{"formula": "HfNi₆Ge₄", "sg": "P-6m2", "case": "neutral vacant Ni site (11-fold site), 33-atom simulation cell, with respect to the elemental phases", "xc": "mBEEF", "remark": "doubtful: it includes the strain energy of another functional's geometry", "defect formation energy [eV]": 1.33}
{"formula": "BiYbBa₂O₆", "sg": "R-3", "case": "neutral vacant Ba site, 30-atom simulation cell, with respect to the elemental phases", "xc": "r2SCAN meta-GGA", "remark": "doubtful", "defect formation energy [eV]": 9.30}
{"formula": "PdMnP", "sg": "P31m", "case": "neutral vacant P site (9-fold site), 27-atom simulation cell, with respect to the elemental phases", "xc": "BLYP", "remark": "doubtful: it includes the strain energy of another functional's geometry", "defect formation energy [eV]": 2.22}
{"formula": "Ruddlesden-Popper Mn₂Sr₃O₇", "case": "neutral vacant O site (site 2 of 3), 48-atom simulation cell, with respect to the elemental phases", "xc": "BEEF-vdW", "remark": "not the ground state; doubtful: it includes the strain energy of another functional's geometry", "defect formation energy [eV]": 2.99}
{"formula": "YMg₂Sr", "sg": "P4/mmm", "case": "neutral antisite Y on the Sr sublattice, 32-atom simulation cell, with respect to the elemental phases", "xc": "HSE06 hybrid DFT", "remark": "doubtful: it includes the strain energy of another functional's geometry", "defect formation energy [eV]": 0.06}
{"formula": "TiZr₂NaF₁₁", "sg": "C2/m", "case": "neutral vacant F site (site 2 of 5), 30-atom simulation cell, with respect to the elemental phases", "xc": "SevenNet-0 (machine-learned potential)", "defect formation energy [eV]": 5.68}
{"formula": "Ga2Al3As5", "sg": "C2", "case": "neutral Al vacancy (site 1 of 2), 40-atom cell, from the pure elements", "xc": "MACE-MPA-0 (machine-learned potential)", "defect formation energy [eV]": 2.94}
{"formula": "Zn₂SrF₆", "sg": "C2/m", "case": "neutral Cu interstitial, 36-atom simulation cell, with respect to the elemental phases", "xc": "r²SCAN+D3(BJ)-ATM", "defect formation energy [eV]": 3.91}
{"formula": "InTiZr₂", "sg": "P4/mmm", "case": "neutral vacant Zr site, 32-atom simulation cell, with respect to the elemental phases", "xc": "HSE06 hybrid DFT", "remark": "doubtful: it includes the strain energy of another functional's geometry", "defect formation energy [eV]": 2.31}
{"formula": "Co₄NbZr", "sg": "F-43m", "case": "neutral antisite Zr on the Co sublattice, 24-atom simulation cell, with respect to the elemental phases", "xc": "TM", "remark": "doubtful: it includes the strain energy of another functional's geometry", "defect formation energy [eV]": 0.73}
{"formula": "MoV₂TiN₄", "sg": "P3m1", "case": "neutral vacant vanadium site (site 2 of 2), 32-atom simulation cell, with respect to the elemental phases", "xc": "HSE06 hybrid DFT", "remark": "doubtful: it includes the strain energy of another functional's geometry", "defect formation energy [eV]": 2.01}
{"formula": "Ga5Al3P8", "sg": "Cm", "case": "neutral Ga vacancy (site 1 of 5), 32-atom cell, from the pure elements", "xc": "r²SCAN+D3(BJ)", "defect formation energy [eV]": 4.79}
{"formula": "InAu₅", "sg": "P2/m", "case": "neutral antisite In on the Au sublattice (site 2 of 3), 36-atom supercell, Au-rich conditions", "xc": "DFT (PBEsol)", "defect formation energy [eV]": 0.21}
{"formula": "Al₂Ni₃PdHf₂", "sg": "P3m1", "case": "neutral antisite Ni on the Al sublattice (next to 6 Ni), 32-atom simulation cell, with respect to the elemental phases", "xc": "r²SCAN+rVV10", "defect formation energy [eV]": 1.61}
{"formula": "Pt₂MnSc", "sg": "P4/mmm", "case": "neutral vacant Mn site, 32-atom simulation cell, with respect to the elemental phases", "xc": "r²SCAN+rVV10", "defect formation energy [eV]": 1.47}
{"formula": "MoW₅N₆", "sg": "P3m1", "case": "neutral vacant N site (site 3 of 6), 48-atom simulation cell, with respect to the elemental phases", "xc": "MACE-MPA-0 (machine-learned potential)", "defect formation energy [eV]": 1.92}